Simulation summary

La2TiGeO7 (space group Cmc21) by r²SCAN => largest Ge–ligand distance in the first coordination shell 2.073 Å
trigonal SiGe3 (space group P3m1, No. 156) by r²SCAN => average volume per atom 22.0 Å³/atom
CaGaP2O8 (space group C2/m) by r²SCAN => spectral reflectance at 589 nm 3.030 %, n(589 nm) 1.365, k at 589 nm 0.194, n(193 nm) 1.800, k at 193 nm 0.003
rhombohedral CdPb4S4Se (space group R3m, No. 160), under uniaxial strain of +2.25% in the [11-20] direction, other dimensions fixed by GW (G0W0 from r²SCAN) => theoretical VBM–CBM gap 0.98 eV
Ag7Pb3 (space group C2/m) by SevenNet-0 (machine-learned potential) => formation energy from the elements 0.07 eV per atom
monoclinic LiZnIn (space group C2/m, No. 12) by PET-OMAD-S (machine-learned potential) (remark: without LO-TO splitting) => highest optical phonon frequency at Γ 335 1/cm
orthorhombic YCrFeCoC (space group Pmmm, No. 47) by HISS => average DOS within approximately ±0.2 eV of the Fermi level 0.275 states/eV per atom, spin polarization near the Fermi level 27.29 %, largest single-site spin moment (m_max) 2.621 μ_B
trigonal SrPbMgH6 (space group P3m1, No. 156), in the unit cell of BaSrMgH6 by N12 => elastic modulus C33 45.84 GPa, elastic modulus C44 20.70 GPa, Poisson's ratio (Voigt–Reuss–Hill average) 0.112, polycrystalline longitudinal sound velocity 3.311 km s⁻¹, shear sound speed (polycrystalline) 2.188 km s⁻¹, Debye temperature from elastic constants 306.4 K
tetragonal Rb2CuAuC4 (space group P4/mmm, No. 123) by HSE06 => theoretical direct band gap 3.077 eV
monoclinic Ca2ScRuO6 (space group C2/m, No. 12) by MACE-MPA-0 (machine-learned potential) => average volume per atom 12.3 Å³/atom
V5Nb3 (space group P4/mmm) by PBEsol => average DOS within approximately ±0.2 eV of the Fermi level 1.578 states/eV per atom
orthorhombic TbPtC2 (space group Amm2, No. 38) by MS-B86bl => magnetic moment per atom 1.47 μB per atom